Calculated properties

Calculations on the tetragonal LaScPd2 (110) surface (space group P4/mmm, no. 123) (9.5 Å thick layer) with r2SCAN yield a specific surface energy of 0.9 J/m².